First-principles data

Calculations on F on O's site next to a vacancy of Ga in beta-Ga2O3 [C2/m] (on the Ga site with 4 O neighbours at a mean 1.84 Å and the O site with 3 Ga neighbours at a mean 1.91 Å, net spin 2 μB at charge 0 and 1 μB at charge -1) with r2SCAN meta-GGA (remark: the host also self-traps holes; such energies were too low in their lab check) yield a vertical photoionisation energy for hole release from charge state 0 of 1.52 eV.